## α-quartz SiO2(0001) with a geminal silanol density of 9.7 nm⁻², band of the O-H stretch of hydrogen-bonded OH bonded to Hf and Si (one mode per cell) at the reacting site after the step O-H* + HfCl4 → O-HfCl3* + HCl, cell covering 1.4 square nanometres
r2SCAN+rVV10 results
remark: the product may have lower forms
average length of the stretching bonds: 0.991 Å
longitudinal Cartesian force constant between the bonded atoms: 37.4 eV/Å²
H-bond contact distance between H and O: 1.87 Å